Calculated properties

[MS-B86bl] Rh2AuGe (P4/mmm, No. 123) (remark: doubtful: it includes the strain energy of another functional's geometry): formation energy = -0.14 eV per atom
[HSE06] ZnPd5Al4 (P4/mmm, No. 123) (remark: doubtful: it includes the strain energy of another functional's geometry): formation energy = -0.99 eV per atom